LuK$_3$I$_6$ (C2, monoclinic) by HSE06 hybrid DFT -> calculated direct band gap 4.85 eV
Al$_2$Ga$_2$SeS$_5$ (P2/m, monoclinic) by HSE06 hybrid DFT -> calculated direct band gap 2.61 eV
YLiTe$_2$ (R$\bar{3}$m, rhombohedral) by HSE06 hybrid DFT -> calculated direct band gap 2.88 eV
CsCl-type TlI (Pm-3m) by HSE06 hybrid DFT -> calculated direct band gap 2.57 eV [measured: TlI (Cmcm): band gap 2.8 eV]